DFT results

LaCo2Sn2 in P4/nmm by r2SCAN meta-GGA -> resistivity times mean free path along worst axis 42.1 ×10⁻¹⁶ Ω m²
SrCa2Pd in Pnma by r2SCAN meta-GGA -> resistivity times mean free path along worst axis 53.1 ×10⁻¹⁶ Ω m²
Pd3Cu2Au2 in C2/m by r2SCAN meta-GGA -> resistivity times mean free path along worst axis 14.7 ×10⁻¹⁶ Ω m²
Sc4Co3Sb4 in Pm by r2SCAN meta-GGA -> resistivity times mean free path along worst axis 101 ×10⁻¹⁶ Ω m², spin polarisation of current 29 %
HfZr3Sn2N2 in P3m1 by r2SCAN meta-GGA -> resistivity times mean free path along worst axis 29.4 ×10⁻¹⁶ Ω m²
Ta3SiN in Cmcm by r2SCAN meta-GGA -> resistivity times mean free path along worst axis 36.3 ×10⁻¹⁶ Ω m²
Mg6Ir11B5 in Pmm2 by r2SCAN meta-GGA -> resistivity times mean free path along worst axis 37.2 ×10⁻¹⁶ Ω m²
TaNiAl in Amm2 by r2SCAN meta-GGA -> resistivity times mean free path along worst axis 47.7 ×10⁻¹⁶ Ω m²
KCoTc2O8 in P-3 by r²SCAN+U -> resistivity times mean free path along worst axis 100 ×10⁻¹⁶ Ω m², spin polarisation of current -100 %
MnRhP in Pnma by r2SCAN meta-GGA -> resistivity times mean free path along worst axis 30.4 ×10⁻¹⁶ Ω m², spin polarisation of current 39 %
Pd2TiTe3 in P21/m by r²SCAN+rVV10 -> resistivity times mean free path along worst axis 57.4 ×10⁻¹⁶ Ω m²
Ba2NiIr3Sn4 in P-4m2 by r2SCAN meta-GGA -> resistivity times mean free path along worst axis 70.1 ×10⁻¹⁶ Ω m²
Y3V2N6 in I4/mmm by r2SCAN meta-GGA -> resistivity times mean free path along worst axis 112 ×10⁻¹⁶ Ω m²
HfCoIn in P-62m by r2SCAN meta-GGA -> resistivity times mean free path along worst axis 32.1 ×10⁻¹⁶ Ω m², spin polarisation of current 20 %
Y2NiCu2 in C2/m by r2SCAN meta-GGA -> resistivity times mean free path along worst axis 22.0 ×10⁻¹⁶ Ω m²
Rh5SnB2 in Immm by r2SCAN meta-GGA -> resistivity times mean free path along worst axis 14.4 ×10⁻¹⁶ Ω m²